According to DFT-PBEsol, the band of the torsion of OH bonded to Si (one mode per cell) at the reacting site after the step O-HfCl3* + MeNH2 → O-HfCl2(NHMe)* + HCl (earlier: HfCl4 binds at O-H and loses Cl as HCl) on α-cristobalite SiO2(101) surface with 4.9 single silanol groups per nm² (in-plane cell area of 1.6 nm²) (remark: not checked against measurements; another conformer than in r2SCAN+rVV10; the product may have lower forms; rough, from few k-points) has an in-plane IR intensity per cell (x + y) of 29 km/mol.